First-principles data

PBEsol+D3(BJ) predicts that the (10-10) surface of Ca3STe2 [P63/mmc] (3.7 Å film) has an electron affinity of 3.13 eV.
vdW-DF-cx gives the tetragonal ordered CdS0.5Se0.5 (110) surface [I-42d, No. 122] (8.4 Å thin film) an electron affinity of 4.23 eV.
LDA gives the rhombohedral Al2B3P4As (11-20) surface [R3m, No. 160] (6.9 Å thin film) an electron affinity of 4.84 eV.
r²SCAN gives the tetragonal Zn2HgMg2Se5 (100) surface [I-4m2, No. 119] (4.1 Å thin film) an electron affinity of 3.57 eV.
HISS+SOC predicts that a freestanding sheet of trigonal CdI2 [P-3m1, No. 164] (N = 4 layers) has an electron affinity of 3.65 eV.
HISS gives a freestanding sheet of trigonal Al2Mg2Se3Te2 [P-3m1, No. 164] (N = 2 layers) an electron affinity of 2.92 eV.
PBEsol predicts that the orthorhombic ZnCaO2 (001) surface [Pnma, No. 62] (10.7 Å thin film) has an electron affinity of 4.15 eV.
HSE12s gives a freestanding sheet of monoclinic VMo2Se5Te [Cm, No. 8] (1 ML) (remark: doubtful: this k-mesh is coarse for a metal) an electron affinity of 5.38 eV.
r²SCAN+rVV10 gives the monoclinic Na2CN2 (010) surface [C2/m, No. 12] (14.8 Å thin film) an electron affinity of 1.25 eV.
HISS predicts that S substituting for I in a sheet of CaTlTeI (1 in 9) (remark: doubtful) has an electron affinity of 5.72 eV.
HISS predicts that the monoclinic PbFrSb (110) surface [C2/m, No. 12] (8.6 Å thin film) has an electron affinity of 2.99 eV.
r²SCAN gives the rhombohedral CsClF6 (11-20) surface [R-3, No. 148] (3.9 Å thin film) an electron affinity of 4.84 eV.
HSE06 predicts that the tetragonal TiGeO4 (100) surface [I-4m2, No. 119] (3.7 Å thin film) has an electron affinity of 3.91 eV.
LDA gives a freestanding sheet of monoclinic SbSe2 [C2/m, No. 12] (N = 2 layers) an electron affinity of 4.44 eV.
LDA gives the (100) surface of CsCdAs [P4/nmm] (11.5 Å film) an electron affinity of 2.71 eV.
HISS predicts that the orthorhombic LaBaNO (100) surface [Pca21, No. 29] (7.4 Å thin film) has an electron affinity of 0.99 eV.
r²SCAN+rVV10 predicts that the monoclinic ZrSi2O6 (001) surface [C2/c, No. 15] (7.6 Å thin film) has an electron affinity of 2.80 eV.
HSE06+D3 predicts that a sheet of SbGaTe3 [P21/m] (1 layer) has an electron affinity of 4.36 eV.
PBEsol predicts that the tetragonal In2CuAgSe4 (100) surface [I-42m, No. 121] (14.8 Å thin film) has an electron affinity of 5.33 eV.
r²SCAN+D3(BJ) gives the orthorhombic TiRb2F5 (100) surface [Immm, No. 71] (10.0 Å thin film) an electron affinity of 1.40 eV.
optPBE-vdW predicts that the monoclinic AlGa2BAs4 (010) surface [Cm, No. 8] (7.7 Å thin film) has an electron affinity of 4.39 eV.
HSE06 predicts that the tetragonal CdBeSe2 (110) surface [I-42d, No. 122] (6.0 Å thin film) has an electron affinity of 3.37 eV.
rVV10 predicts that a sheet of MoSSe [R3m] (2 layers) (remark: doubtful) has an electron affinity of 3.92 eV.
r²SCAN gives the monoclinic ordered GaP0.75Sb0.25 (010) surface [Cm, No. 8] (4.0 Å thin film) an electron affinity of 3.62 eV.
HSE06 predicts that the (001) surface of TiSiO4 [P-421m] (5.7 Å film) has an electron affinity of 4.35 eV.
HISS gives the (100) surface of InRhO3 [Pnma] (8.1 Å film) an electron affinity of 4.11 eV.
HISS predicts that the rhombohedral KHS (11-20) surface [R3m, No. 160] (9.8 Å thin film) has an electron affinity of 1.38 eV.
GAM predicts that the triclinic CdPb2S2Se (010) surface [P1, No. 1] (8.4 Å thin film) has an electron affinity of 3.58 eV.
HSE06 gives the orthorhombic TlSbO4 (010) surface [Cmmm, No. 65] (10.8 Å thin film) an electron affinity of 6.88 eV.
mTASK gives the hexagonal BiAuSr (11-20) surface [P63mc, No. 186] (7.2 Å thin film) an electron affinity of 2.77 eV.
GAM predicts that the tetragonal ordered InAs0.2Sb0.8 (100) surface [I-4, No. 82] (10.2 Å thin film) (remark: doubtful: the cells may differ in a second way, such as a distortion that only some of them made, so their differences needn't come from the stated change) has an electron affinity of 3.82 eV.
SCAN+rVV10 predicts that the monoclinic CsAsH2 (010) surface [Cm, No. 8] (5.9 Å thin film) has an electron affinity of 1.26 eV.